| Crystal | Symmetry | Case | Theory | Remark | Volume [Å³ per atom] |
|---|---|---|---|---|---|
| Ba$_3$SiSe$_5$ | I4/mcm | - | DFT (r2SCAN) | - | 30.5 |
| FeIr$_7$ | Fm$\bar{3}$m | at 20 GPa | HISS | not the ground state | 13.1 |